Within PET-OMAD-S (machine-learned potential), Mg4Sn3SiN8 (R3m) is found to have a polycrystalline shear modulus in the Voigt-Reuss-Hill approximation of 62.87 GPa, a Young's modulus (Voigt–Reuss–Hill average) of 162.1 GPa, an elastic stiffness constant C11 of 240.1 GPa, an elastic stiffness constant C12 of 91.20 GPa, an elastic stiffness constant C13 of 62.97 GPa and an elastic stiffness constant C33 of 240.1 GPa.
TaNb3Si4C8 (I-4m2, no. 119) was studied in PET-OMat-S (machine-learned potential), where its polycrystalline shear modulus in the Voigt-Reuss-Hill approximation equals 44.06 GPa, its Young's modulus (Voigt–Reuss–Hill average) equals 122.4 GPa, its highest Γ-point phonon frequency of the simulation cell equals 705.5 1/cm and its excess enthalpy over a mechanical mixture of P-4m2 NbSiC2 and P-4m2 TaSiC2 equals 0.653 meV atom⁻¹.
Within PET-OMat-S+D3(BJ) (machine-learned potential), the sodium copper chloride NaCuCl2 (P3m1, no. 156) is found to have a polycrystalline shear modulus in the Voigt-Reuss-Hill approximation of 4.87 GPa, a Young's modulus (Voigt–Reuss–Hill average) of 13.94 GPa, an elastic stiffness constant C11 of 43.40 GPa, an elastic stiffness constant C12 of 32.36 GPa, an elastic stiffness constant C13 of 23.68 GPa and an elastic stiffness constant C33 of 61.74 GPa.
Within MACE-MPA-0 (machine-learned potential), NaLi3TiSe4 (P-43m) is found to have a polycrystalline shear modulus in the Voigt-Reuss-Hill approximation of 7.32 GPa, a Young's modulus (Voigt–Reuss–Hill average) of 19.91 GPa, an elastic stiffness constant C11 of 43.78 GPa, an elastic stiffness constant C12 of 13.51 GPa, an elastic stiffness constant C44 of 4.29 GPa and a highest Γ-point phonon frequency of the simulation cell of 377.9 1/cm.
Ta5Sb2As2 (C2/m) was studied in PET-OMAD-S (machine-learned potential), where its polycrystalline shear modulus in the Voigt-Reuss-Hill approximation equals 69.66 GPa, its Young's modulus (Voigt–Reuss–Hill average) equals 174.8 GPa, its highest Γ-point phonon frequency of the simulation cell equals 258.5 1/cm, its excess enthalpy over a mechanical mixture of I4/m Ta5As4 and I4/m Ta5Sb4 equals -18.01 meV atom⁻¹, its ν_VRH equals 0.255 and its longitudinal wave speed c_L in a polycrystal equals 4.110 km/s.
ordered Si0.5Sn0.25Ge0.25 (P-4m2, no. 115) was studied in GFN1-xTB (tight binding), where its polycrystalline shear modulus in the Voigt-Reuss-Hill approximation equals 29.39 GPa, its Young's modulus (Voigt–Reuss–Hill average) equals 77.86 GPa, its excess enthalpy over a mechanical mixture of F-43m SiSn and F-43m SiGe equals -130.0 meV atom⁻¹, its ν_VRH equals 0.325, its longitudinal wave speed c_L in a polycrystal equals 5.242 km/s and its shear sound speed (polycrystalline) equals 2.671 km/s.
Mg2HfSiAs4 (I-4, no. 82) was studied in SevenNet-l3i5 (machine-learned potential), where its polycrystalline shear modulus in the Voigt-Reuss-Hill approximation equals 12.30 GPa, its Young's modulus (Voigt–Reuss–Hill average) equals 34.23 GPa, its highest Γ-point phonon frequency of the simulation cell equals 343.3 1/cm, its excess enthalpy over a mechanical mixture of I-42d MgSiAs2 and I-42d MgHfAs2 equals 20.39 meV atom⁻¹, its ν_VRH equals 0.392 and its longitudinal wave speed c_L in a polycrystal equals 3.968 km/s.
Within PET-MAD-S 1.6 (machine-learned potential), Sn2Ge2C (Cm) is found to have a polycrystalline shear modulus in the Voigt-Reuss-Hill approximation of 37.69 GPa, a Young's modulus (Voigt–Reuss–Hill average) of 96.32 GPa and a ν_VRH of 0.278.
calcium zirconium sulfide (R32, no. 155) was studied in PET-MAD-S 1.6+D3(BJ) (machine-learned potential), where its polycrystalline shear modulus in the Voigt-Reuss-Hill approximation equals 27.18 GPa, its Young's modulus (Voigt–Reuss–Hill average) equals 72.47 GPa, its elastic stiffness constant C11 equals 101.8 GPa, its elastic stiffness constant C12 equals 58.80 GPa, its elastic stiffness constant C13 equals 55.11 GPa and its elastic stiffness constant C33 equals 109.9 GPa.
ScInO3 (P-3m1) was studied in MACE-MPA-0 (machine-learned potential), where its polycrystalline shear modulus in the Voigt-Reuss-Hill approximation equals 28.41 GPa, its Young's modulus (Voigt–Reuss–Hill average) equals 79.26 GPa, its elastic stiffness constant C11 equals 247.1 GPa, its elastic stiffness constant C12 equals 145.1 GPa, its elastic stiffness constant C13 equals 94.73 GPa and its elastic stiffness constant C33 equals 112.3 GPa.
Ni3Al4 (C2/m) was studied in EAM (force field), where its polycrystalline shear modulus in the Voigt-Reuss-Hill approximation equals 42.04 GPa and its Young's modulus (Voigt–Reuss–Hill average) equals 114.2 GPa.
Zn3Ag5 intermetallic (Amm2, no. 38) was studied in PET-OMAD-S (machine-learned potential), where its polycrystalline shear modulus in the Voigt-Reuss-Hill approximation equals 28.90 GPa, its Young's modulus (Voigt–Reuss–Hill average) equals 79.68 GPa, its highest Γ-point phonon frequency of the simulation cell equals 197.9 1/cm, its ν_VRH equals 0.379, its longitudinal wave speed c_L in a polycrystal equals 3.884 km/s and its shear sound speed (polycrystalline) equals 1.716 km/s.
Within PET-MAD-S 1.6+D3(BJ) (machine-learned potential), In6P4SbAs (Cm, no. 8) is found to have a polycrystalline shear modulus in the Voigt-Reuss-Hill approximation of 26.89 GPa, a Young's modulus (Voigt–Reuss–Hill average) of 70.33 GPa, a highest Γ-point phonon frequency of the simulation cell of 328.7 1/cm, an excess enthalpy over a mechanical mixture of Imm2 In3P2As and Imm2 In3P2Sb of 4.044 meV atom⁻¹, a ν_VRH of 0.307 and a Vickers hardness H_V from an empirical formula of 4.061 GPa.
Within SevenNet-0 (machine-learned potential), ordered Ta0.75Nb0.25N (C2, no. 5) is found to have a polycrystalline shear modulus in the Voigt-Reuss-Hill approximation of 147.5 GPa, a Young's modulus (Voigt–Reuss–Hill average) of 385.2 GPa, a highest Γ-point phonon frequency of the simulation cell of 527.5 1/cm, an excess enthalpy over a mechanical mixture of I41md NbN and I41md TaN of -4.579 meV atom⁻¹, a ν_VRH of 0.306 and a longitudinal wave speed c_L in a polycrystal of 6.357 km/s.
the indium gallium aluminum arsenide In2GaAl2As5 (R3m, no. 160) was studied in MACE-MPA-0 (machine-learned potential), where its polycrystalline shear modulus in the Voigt-Reuss-Hill approximation equals 25.66 GPa, its Young's modulus (Voigt–Reuss–Hill average) equals 67.63 GPa, its elastic stiffness constant C11 equals 104.5 GPa, its elastic stiffness constant C12 equals 43.92 GPa, its elastic stiffness constant C13 equals 35.74 GPa and its elastic stiffness constant C33 equals 116.2 GPa.
Within PET-OMat-S (machine-learned potential), ZrNbB4 (Immm) is found to have a polycrystalline shear modulus in the Voigt-Reuss-Hill approximation of 218.8 GPa, a Young's modulus (Voigt–Reuss–Hill average) of 508.0 GPa, a highest Γ-point phonon frequency of the simulation cell of 773.0 1/cm, an excess enthalpy over a mechanical mixture of P6/mmm ZrB2 and P6/mmm NbB2 of -19.39 meV atom⁻¹, a ν_VRH of 0.161 and a longitudinal wave speed c_L in a polycrystal of 9.180 km/s.